At the r²SCAN level, ZrTa in P4/nmm shows a free-carrier plasma energy without interband screening of 5.57 eV, a smallest principal Drude plasma energy ħω_p of 4.37 eV, a lowest bulk plasmon energy of 18.97 eV, a plasmonic quality factor −ε$_1$/ε$_2$ at 633 nm of 0.67, a solar absorptance of an opaque sample of 34 % and a visible transmittance T$_{vis}$ at a film thickness of 10 nm of 32 %.

According to r²SCAN, Co$_3$Ga$_2$Ge (cobalt gallium germanide) in Cmmm has a free-carrier plasma energy without interband screening of 5.59 eV, a smallest principal Drude plasma energy ħω_p of 5.24 eV, a solar absorptance of an opaque sample of 47 %, a visible transmittance T$_{vis}$ at a film thickness of 10 nm of 30 % and an average interband ε₂ between 800 and 2500 nm of 8.7.

According to r²SCAN, SrNi$_5$Si$_3$ (strontium nickel silicide) in Cmcm has a free-carrier plasma energy without interband screening of 3.05 eV, a smallest principal Drude plasma energy ħω_p of 2.72 eV, a lowest bulk plasmon energy of 16.35 eV, a plasmonic quality factor −ε$_1$/ε$_2$ at 633 nm of 0.28, a solar absorptance of an opaque sample of 41 % and a visible transmittance T$_{vis}$ at a film thickness of 10 nm of 29 %.

According to r²SCAN, Ac$_2$RhSi$_3$ (actinium rhodium silicide) in Fmmm has a free-carrier plasma energy without interband screening of 2.00 eV, a smallest principal Drude plasma energy ħω_p of 1.73 eV, a lowest bulk plasmon energy of 13.56 eV, a solar absorptance of an opaque sample of 52 %, a visible transmittance T$_{vis}$ at a film thickness of 10 nm of 24 % and a hyperbolic spectral bandwidth Δ(ħω) of 0.00 eV.

According to r²SCAN, ordered Ba$_{0.5}$Ca$_{0.5}$PtZn in P$\bar{3}$m1 has a free-carrier plasma energy without interband screening of 4.24 eV, a smallest principal Drude plasma energy ħω_p of 2.12 eV, a lowest bulk plasmon energy of 6.75 eV, a plasmonic quality factor −ε$_1$/ε$_2$ at 633 nm of 0.20, a solar absorptance of an opaque sample of 45 % and a visible transmittance T$_{vis}$ at a film thickness of 10 nm of 33 %.

At the r²SCAN level, NbNi$_9$Si$_2$ (niobium nickel silicide) in P4/mmm shows a free-carrier plasma energy without interband screening of 2.22 eV, a smallest principal Drude plasma energy ħω_p of 1.16 eV, a lowest bulk plasmon energy of 19.14 eV, a plasmonic quality factor −ε$_1$/ε$_2$ at 633 nm of 0.18, a solar absorptance of an opaque sample of 37 % and a visible transmittance T$_{vis}$ at a film thickness of 10 nm of 16 %.

According to r²SCAN, Rh2GaSi in P4/mmm has a free-carrier plasma energy without interband screening of 5.21 eV, a smallest principal Drude plasma energy ħω_p of 4.51 eV, a lowest bulk plasmon energy of 19.73 eV, a plasmonic quality factor −ε$_1$/ε$_2$ at 633 nm of 0.11, a solar absorptance of an opaque sample of 43 % and a visible transmittance T$_{vis}$ at a film thickness of 10 nm of 29 %.

According to r²SCAN, intermetallic HfTiW in Imma has a free-carrier plasma energy without interband screening of 3.42 eV, a smallest principal Drude plasma energy ħω_p of 3.05 eV, a lowest bulk plasmon energy of 20.00 eV, a solar absorptance of an opaque sample of 39 %, a visible transmittance T$_{vis}$ at a film thickness of 10 nm of 16 % and a hyperbolic spectral bandwidth Δ(ħω) of 0.00 eV.